Calculations on AuIr3Sn4Sr2 (space group P-4m2) with r2SCAN yield a field gradient Vzz (Sr) of 2.42 ×10²¹ V/m², a field gradient's asymmetry (Sr) of 0.58, a quadrupole coupling size (Sr) of 17.8 MHz and a highest NQR line (Sr) of 2.89 MHz.

Calculations on Br4GaK2Na (space group P2/m) with r2SCAN+rVV10 yield a field gradient Vzz (Na) of 0.151 ×10²¹ V/m², a field gradient's asymmetry (Na) of 0.14, a quadrupole coupling size (Na) of 0.379 MHz, a highest NQR line (Na) of 0.190 MHz, a field gradient Vzz (Ga) of 0.39 ×10²¹ V/m² and a field gradient's asymmetry (Ga) of 0.75.

Calculations on CaCu2Ge2 (space group P4/nmm) with r2SCAN yield a field gradient Vzz (Ca) of 1.10 ×10²¹ V/m², a field gradient's asymmetry (Ca) of 0.00, a quadrupole coupling size (Ca) of 1.09 MHz and a highest NQR line (Ca) of 0.233 MHz.

Calculations on Nb2Cr (space group I4/mmm) with r2SCAN yield a field gradient Vzz (Nb) of -0.06 ×10²¹ V/m², a field gradient's asymmetry (Nb) of 0.00, a quadrupole coupling size (Nb) of 0.477 MHz, a highest NQR line (Nb) of 0.080 MHz, a field gradient Vzz (Cr) of 0.15 ×10²¹ V/m² and a field gradient's asymmetry (Cr) of 0.00.